Calculated properties

formula & space group & system & theory & remark & result \\
\hline
initially clean Si(111)-(2×2) adatom–rest-atom surface after adsorption of 7.8 H atoms per nm² & - & removal of one surface atom as SiH4(g), surface area of 1.53 nm² per cell & HSE06//r2SCAN+rVV10 & not checked against measurements; a rebuilt layer, which a real surface needn't reach; an upper bound & lowest-energy removal cost among the sites examined, any ligands taken off the surface 3.76 eV \\
a free-standing (210) film of 8 cation layers cut from antipolar orthorhombic (Pbca) HfO2 & - & indexed on a 10.0 × 5.2 × 5.0 Å cell, bare & r2SCAN+rVV10 & this method missed its lab check & cation layer 1–2 spacing change vs. bulk (layer 1 at surface, avg. of both sides) -17.9 %; cation layer 2–3 spacing change vs. bulk (layer 1 at surface, avg. of both sides) 8.3 %; cation layer 3–4 spacing change vs. bulk (layer 1 at surface, avg. of both sides) -5.3 %; cation layer 4–5 spacing change vs. bulk (layer 1 at surface, avg. of both sides) 2.9 % \\
reactant complex of the gas-phase reaction Ru(dmbd)(CO)2 + C6H5OH → RuH(OC6H5)(dmbd)(CO)2 & - & singlet; second reactant: a molecular model of a phenolic hydroxyl; surface modeled: an oxidised carbon mask, or a resist; dmbd: 2,3-dimethylbutadiene & ωB97M-V//ωB97X-D3(BJ) & not checked against measurements & H − H(separated reactants) at 298 K -74.8 kJ/mol \\
amorphous InGaO_x (In/Ga = 2/1) & - & O atom (bonded to 3 In at 2.08 to 2.12 Å), defect-free, melt-quenched sample 1 & r2SCAN meta-GGA & such values missed their lab check; a learned potential made the glass & C_Q(¹⁷O) 4.55 MHz; η (EFG) 0.52 \\
the reaction AlH2F* → AlH2* + F* on Ru(0001) & - & - & rev-vdW-DF2 & - & TS Al···F distance (bond cleavage) 2.76 Å; abs(ν_imag) at the TS, rigid slab 91 cm^-1; net Bader charge of the adsorbate at the transition state 0.11 e; ΔE_ZPE‡ for the forward reaction -0.04 eV \\
ferroelectric orthorhombic ZrO2 & - & argon interstitial (Ar(i)) & HSE06 hybrid DFT & the carriers may be the host's own; a lower state may be missing; a charge may not be stable; a further charge may be stable; this method missed its lab check & highest stable charge q 4 e \\
O atom transfer from adsorbed MoOCl4 to the Si-terminated Mo3Si(110) surface, leaving MoCl4* & - & - & r2SCAN+rVV10//rev-vdW-DF2 & this method puts whole depositions too far uphill & energy of reaction with all species adsorbed separately -0.05 eV \\
freestanding Al2O3 thin film with (-201) surfaces and 2 cation layers derived from the bulk θ structure (C2/m) & - & clean slab, indexed to a 11.8 × 2.9 × 5.6 Å bulk cell & one-shot HSE06 on r2SCAN+rVV10 orbitals and geometries & not checked against measurements; the film left that phase as it relaxed, and what it became depends on the search & slab energy in excess of the bulk crystal divided by the total area of both surfaces 0.883 J/m^2; energy relative to the bulk α (corundum, R-3c) phase 611.7 meV per cation \\
one Mn atom on a free-standing trigonal-prismatic (1H) WSe2 monolayer missing one Se atom from its upper face & - & saddle-point geometry for through-sheet diffusion & r2SCAN+rVV10 & - & energy penalty for distorting the sheet 3.66 eV \\
gas-phase reaction GaH2(NEt2) → GaH3 + EtN=CHMe & - & - & transition-state theory on CCSD(T)//PBE0-D3(BJ) & not checked against measurements & decadic logarithm of k∞ in s⁻¹ at a temperature of 200 °C -2.9; decadic logarithm of k∞ in s⁻¹ at a temperature of 300 °C -0.1; decadic logarithm of k∞ in s⁻¹ at a temperature of 400 °C 1.9 \\
gaseous In(iPr-fmd)2 & - & name: bis(N,N'-diisopropylformamidinato)indium & binary-encounter-Bethe (BEB) theory on Hartree-Fock orbitals with an ωB97M-V threshold & not checked against measurements & electron-impact TICS at 50 eV 43.9 Å²; electron-impact TICS at 70 eV 47.1 Å²; electron-impact TICS at 100 eV 46.2 Å²; electron-impact TICS at 200 eV 37.2 Å²; electron-impact TICS at 500 eV 22.1 Å²; electron-impact TICS at 1000 eV 13.4 Å² \\
Pt(CH2)* on Si-terminated PtSi(011) (setting with b < a < c) & - & - & rev-vdW-DF2 & - & d(Pt_ads–Si_surf), shortest 2.48 Å; shortest platinum-platinum bond from adsorbate to surface 2.77 Å; d(C_ads–Si_surf), shortest 1.88 Å; Pt–C bond length in the adsorbate 2.15 Å; C–H bond length in the adsorbate 1.10 Å \\
gas-phase reaction Cr(CO)5(N2) → Cr(CO)5 + N2 & - & - & ωB97M(2)//PBE0-D3(BJ) & this method missed its lab check & enthalpy of bond dissociation at 298 K 100.4 kJ/mol \\
gas-phase reaction ZnHPh → Zn + C6H6 & - & - & transition-state theory on ωB97M(2)//PBE0-D3(BJ) & not checked against measurements & decadic logarithm of k∞ in s⁻¹ at a temperature of 200 °C -24.6; decadic logarithm of k∞ in s⁻¹ at a temperature of 300 °C -17.7; decadic logarithm of k∞ in s⁻¹ at a temperature of 400 °C -13.0 \\
amorphous Si4O5N2 & - & reaction Si-O + H2O → Si-OH + H-O of one molecule with one Si-O bond, at one 1.62 Å bond picked as typical, with the attacked Si bonded to 3 O and 1 N, and the leaving O to 2 Si at an angle of 124° to the bond & r2SCAN on r2SCAN+rVV10 geometries & the same calculation in r2SCAN+rVV10 missed its lab check on reaction energies; a learned potential made the glass; the attacked bond doesn't fully break & E(product) − E(empty glass) − E(free molecule) 1.36 eV \\
an O vacancy holding one H in amorphous In-Ga-Zn oxide (In:Ga:Zn = 2:3:1) & - & - & DD-PBE0 & a learned potential made the glass; not checked against measurements; leaves out levels buried in the valence band; some of its traps are shallow in r2SCAN, and may ionise in a larger cell & inter-site standard deviation of the occupied defect-state Kohn-Sham eigenvalue, charge -1 0.43 eV \\
thermal ALD of Rh on Rh(111) from Rh(MeCp)(chd), then CH3CH2I, then H2 & - & doses: 10 Pa for 2 s then 100 Pa for 10 s then 100 Pa for 10 s, with 5 s purges, chd: 1,3-cyclohexadiene & a mean-field microkinetic model on r2SCAN+rVV10//rev-vdW-DF2 (worse than guessing on published processes) & this model missed its lab check; the model has no sink for the precursor's carbon, so any that stays limits growth; the slab's lower magnetic state isn't used & T_min of the ALD window (scan range 50–400 °C) 325 °C \\
CpH adsorbed on Sc/Si-terminated ScSi(010) (axes c < a < b) & - & - & rev-vdW-DF2 & - & change in zero-point energy upon adsorption -0.06 eV; q_ads (Bader) -1.14 e; work function change upon adsorption at one adsorbate per 1.16 nm² 0.02 eV; maximum harmonic vibrational wavenumber of the adsorbate 3015 cm^-1 \\
a-Si3N4 surface bearing 4.3 NH2 groups and 4.3 NH groups per nm² & - & reaction N-H* + HfCp(NMe2)3 → N-Hf(C5H5)(NMe2)2* + HNMe2 (HfCp(NMe2)3 = (cyclopentadienyl)tris(dimethylamido)hafnium) at a full inhibitor layer of benzotriazole (bound by benzotriazole + NH2* → C6H4N3* + NH3; 3.4 per nm²), less one molecule per cell,, A = 1.16 nm² per cell & r2SCAN+rVV10 & one patch of a glass that a learned potential made; the slab has a lower form & q_Bader of the reacting H atom at the transition state 0.45 e; q_Bader of the reacting Hf atom at the transition state 2.36 e \\
gaseous LaHCl2 & - & name: dichlorohydridolanthanum & ωB97X-D3(BJ) & - & ZPE 0.167 eV \\
δ-TiN & - & sulfur–vacancy complex (S(N)–Va(N)), ground-state configuration along the migration path & r2SCAN meta-GGA & a rival form or path lies close; not checked against measurements & trace of the relaxation volume tensor 10.7 Å^3 \\
gas-phase dissociative ionization e⁻ + InMe2(NHMe) → InMe(NHMe) + CH3⁺ + 2 e⁻ & - & - & PBE0-D3(BJ)//ωB97X-D3(BJ) & not checked against measurements & thermodynamic threshold energy at 0 K 12.61 eV \\
gaseous AlO2 & - & name: aluminium dioxide & ωB97M-V//ωB97X-D3(BJ) & not checked against measurements; a ground state's spin is unsure; spin-contaminated & ionization energy (adiabatic, cation rearranged) 10.12 eV \\
bare Nb(110) surface & - & etch step CCl4(g) → CCl (on 4 Nb) + 3 Cl (each on 3 Nb) (CCl4 breaking its C-Cl bond), surface area of 1.23 nm² per cell & r2SCAN+rVV10 & not checked against measurements; no saddle was found & activation energy from the initial state 0.00 eV \\
a-InGaZnO4 (low density, 4.75 g/cc) & - & O atom (bonded to 1 In, 1 Ga and 1 Zn; 2.70 Å from the defect) at an O vacancy holding one H (charge +1; as H on metal; the missing O was bonded to 1 In and 2 Ga; nearest metals In at 2.0 Å, Ga at 2.7 Å, Ga at 2.9 Å, Zn at 3.2 Å and Zn at 3.3 Å) & r2SCAN meta-GGA & not checked against measurements; a learned potential made the glass; includes a lasting rearrangement of the glass; without the cell's charged background, about 0.2 eV higher per unit of positive charge; with the core hole its sign may differ & O 1s BE shift (initial state only) vs. mean O BE of the defect-free film 0.42 eV; O 1s binding energy shift in the initial-state approximation, relative to the same atom without the defect 0.22 eV \\
Pt(MeCp)(CH3)3 adsorbed on Pt(111) & - & - & RPBE//rev-vdW-DF2 & the same calculation in rev-vdW-DF2 missed its lab check & binding energy to the surface (negative if bound) 0.25 eV; formation energy relative to Pt(s), CH4(g) and H2(g) 10.99 eV \\
substitutional Pt at the W site 5.1 Å below the Si-terminated (112) surface of tetragonal WSi2 & - & - & rev-vdW-DF2 & - & Pt z-coordinate relative to the top atoms of the clean slab (positive towards vacuum) -5.08 Å; off-site relaxation distance of platinum 0.03 Å; shortest Pt–Si distance 2.64 Å; shortest Pt–W distance 3.17 Å; net Bader charge of Pt -1.06 e; maximum displacement of the host atoms 0.17 Å \\
gas-phase ion-pair formation e⁻ + Ti(iPr)(OMe)3 → Ti(iPr)(OMe)2⁺ (rearranged) + OCH3⁻ + e⁻ & - & - & B2GP-PLYP-D3(BJ)//ωB97X-D3(BJ) & not checked against measurements & thermodynamic threshold energy at 0 K 8.95 eV \\
near-interface oxygen vacancy in a-HfO2/a-In2O3 & - & 1.0 Å into the amorphous HfO2 from interface 1, total charge +2, reaction: among the atoms of H in the O vacancy + H on a nearby anion, a step that breaks In-H, Hf-H and O-H and forms In-H, Hf-H and O-H & r2SCAN + transition-state theory with a kT/h prefactor & one path at one site in one model; a more direct path may be much lower; not checked against measurements & log10 of the zero-point-energy-corrected forward reaction frequency in Hz (s⁻¹) at 125 °C -5.2; log10 of the zero-point-energy-corrected forward reaction frequency in Hz (s⁻¹) at 400 °C 2.4; log10 kr (s⁻¹, ZPE-corrected, T = 125 °C) -5.3; log10 kr (s⁻¹, ZPE-corrected, T = 400 °C) 2.4 \\
polar Pca2_1 Hf0.5Zr0.5O2(001) slab between the (111) faces of two rhodium electrodes shorted together & - & 8 cation planes in the ordered alloy film, lattice mismatch taken up by straining the fcc rhodium, sharp-interface monodomain model, polarization relative to the cubic fluorite parent & r2SCAN+rVV10 & not checked against measurements; the electrode is strained by up to 5.4% & out-of-plane electric field Ez inside the film (negative if antiparallel to P) 1.4 MV/cm \\
Si40C44H60 model of a-SiC:H at 42 at% H & - & reaction Si-CH3 + H2 → Si-H + CH4 of one molecule with one Si-CH3 bond, at a representative 1.88 Å Si–C bond, with the attacked Si coordinated by 4 C, and the leaving C by 3 H and 1 Si at 106°, 108° and 120° to that bond & PBE0-D3(BJ) on r2SCAN+rVV10 geometries & barely checked against measurements; the glass is a bond-switching model; other bonds change too; probably about 0.2 eV too low, to judge by coupled cluster on molecules & transition-state energy relative to the gas-phase molecule and pristine glass 2.94 eV; reaction barrier measured from the molecule's most stable state beside the bond 2.87 eV \\
GaN & P63mc, No. 186 & Ni_Ga at an a-type edge threading dislocation, Burgers vector 1/3⟨11-20⟩, line along [0001], glide plane (1-100), core structure: 5/7 ring, one defect per 10.4 Å of line & r2SCAN meta-GGA & not checked against measurements & charge transition level ε(+1/0) at the dislocation core, relative to the bulk VBM 1.25 eV; (0/-1) transition level above the bulk valence band maximum for the defect in bulk material 1.51 eV \\